DFT-HSE06 predicts that N-on-O substitutional defect near the amorphous SiO₂/amorphous InGaZnO₄ heterointerface (1.3 Å from interface 1 in a-InGaZnO₄, coordinated by 1 Ga and 2 In) (remark: one site in one model; this method missed its lab check) has a Fermi contact coupling of 14N at the atom carrying the most spin, charge state +4 of 19.1 MHz.